Simulation summary

compound & functional & remark & relative energy of substitutional P, referenced to the most stable P state there [eV] & excess energy of the P_Ir–V_Ir defect complex over the most favorable P state there [eV] & energy of interstitial or interstitialcy P above the most favourable P configuration there [eV] \\
\hline
boundary diffusion of P in fcc Ir along the Σ11 (113)[1-10] symmetric tilt boundary & DFT-r2SCAN & this method missed its lab check & 0.00 & 0.42 & 0.58 \\